When Zr(Sn)× in Se4 Sn1 Zr1 [Imma, no. 74] (periodic cell with 24 atoms) is calculated with GGA-PBEsol, the density of states within about 0.4 eV of the Fermi level is 0.270 states/eV per atom.